Calculated properties

GLLB-SC gives WMoSTe3 in P21/m (remark: doubtful) an electron effective mass of 0.65 m0.
DFT-HSE06 gives a (100) slab of YAgS₂ in #5 (film 13.3 angstroms in thickness) a surface energy per unit area of 0.5 J m-2.
PET-OMat-S (machine-learned potential) gives a neutral missing lead atom (site 1 of 4) in Pb₃SSe₂ in #2 (pure-element reservoirs, 24-atom supercell) an E_f of 2.0 eV.
DFT-HSE06 gives a neutral missing calcium atom in BaCaMgAu₂ in #119 (25 atoms/cell) a density of states N(E) averaged over approximately EF ± 0.4 eV of 0.498 states/eV per atom.